Computed values

Compound & Theory & Result \\
\hline
Σ11(332) grain boundary in Cu with S in hole 1 and its roomy atom taken out and its tight atom taken out & PET-MAD (a learned potential) & ΔE$_{seg}$ per defect -0.773 eV; grain boundary excess volume 0.809 Å \\
Σ = 11 (113) CSL boundary in copper with one O atom in each of voids 1 and 2 & r2SCAN & ΔE$_{seg}$ per defect -0.818 eV; grain boundary excess energy -2.12 J/m^2; grain boundary excess volume 1.75 Å; specific resistance γ$_{R}$ 1.437 fΩ m² \\
Ru (10$\bar{1}$3) GB (2× cell) with V_Ru (loose site) + V_Ru (tight site) & PET-MAD (a learned potential) & ΔE$_{seg}$ per defect 0.183 eV; grain boundary excess energy 2.38 J/m^2; grain boundary excess volume 0.589 Å \\
S-doped Mo Σ3(112) GB (substitution at the compact site) & PET-MAD (a learned potential) & ΔE$_{seg}$ per defect -1.17 eV; grain boundary excess energy -0.956 J/m^2; grain boundary excess volume 1.04 Å \\
second variant of the (20$\bar{2}$3) grain boundary in ruthenium with sulfur occupying interstice 1 & PET-MAD (a learned potential) & ΔE$_{seg}$ per defect -1.52 eV; grain boundary excess volume 0.483 Å \\
Mo Σ5(310) GB with two O interstitials (sites 1 and 2) & r2SCAN (our DFT code, relaxing) & ΔE$_{seg}$ per defect -2.01 eV; grain boundary excess volume 1.13 Å; specific resistance γ$_{R}$ 1.849 fΩ m² \\
Ru (10$\bar{1}$5) grain boundary with O at interstitial site 3, substitutional C at the loose site and substitutional S at the tight site & PET-MAD (a learned potential) & ΔE$_{seg}$ per defect -0.807 eV; grain boundary excess energy 0.506 J/m^2; grain boundary excess volume 0.954 Å \\
Σ17(410) grain boundary in Cu with S in hole 1 and O in hole 2 and O for its tight atom & PET-MAD (a learned potential) & ΔE$_{seg}$ per defect -1.01 eV; grain boundary excess energy -0.879 J/m^2; grain boundary excess volume 1.40 Å \\
Cu Σ5(310) grain boundary with C at interstitial site 1 & r2SCAN & ΔE$_{seg}$ per defect -0.61 eV; grain boundary excess energy 0.485 J/m^2; grain boundary excess volume 0.407 Å; specific resistance γ$_{R}$ 0.6157 fΩ m² \\
(11$\bar{2}$2) boundary between ruthenium grains with interstitial carbon impurities in cavities 2 and 3 & LDA (VASP, on a learned potential's structure) & ΔE$_{seg}$ per defect -1.09 eV; grain boundary excess energy -0.613 J/m^2 \\
Σ3(111) grain boundary in W, second form, with S for its roomy atom & r2SCAN & ΔE$_{seg}$ per defect -2.53 eV; grain boundary excess energy 1.89 J/m^2; grain boundary excess volume 0.897 Å; specific resistance γ$_{R}$ 1.585 fΩ m² \\
Σ3(112) grain boundary in Cu, second form, with S in hole 1 and C in hole 3 & PET-MAD (a learned potential) & ΔE$_{seg}$ per defect -0.574 eV; grain boundary excess energy 0.457 J/m^2; grain boundary excess volume 0.814 Å \\